Computed values

- CuAu-type InGaP2: PBEsol lattice constant a 3.988 Å, c-axis lattice parameter 5.690 Å, calculated density 4.522 g/cm^3, average nearest-neighbor distance ⟨dNN⟩ 2.417 Å
- GaAl2BN4 (Pm): PBEsol lattice constant a 4.858 Å, lattice parameter b 2.998 Å, c-axis lattice parameter 5.212 Å, calculated density 4.167 g/cm^3, average nearest-neighbor distance ⟨dNN⟩ 1.737 Å, ∠(a, c) of the conventional cell 90.19 deg
- ScHf2TaO8 (I-4), +3% biaxial strain in the (001) plane: PBEsol lattice constant a 5.159 Å, c-axis lattice parameter 10.13 Å, calculated density 8.757 g/cm^3, average nearest-neighbor distance ⟨dNN⟩ 2.021 Å, strain component in the direction normal to (001) -1.415 %
- Sn2Ni2Tb (#129): PBE lattice constant a 4.374 Å, c-axis lattice parameter 10.18 Å